Simulation summary

DFT (PBEsol) gives Hf4CN3 [Pm-3m] a Poisson's ratio (Hill average) of 0.231, a longitudinal speed of sound in a polycrystal of 6.214 km/s, a transverse speed of sound in a polycrystal of 3.676 km/s and an elastic Debye temperature of 536.6 K.

DFT (PBEsol) predicts that RbMgF3 [Pm-3m] (on the lattice of KMgF3) has a Poisson's ratio (Hill average) of 0.254, a longitudinal speed of sound in a polycrystal of 6.147 km/s, a transverse speed of sound in a polycrystal of 3.528 km/s and an elastic Debye temperature of 499.9 K.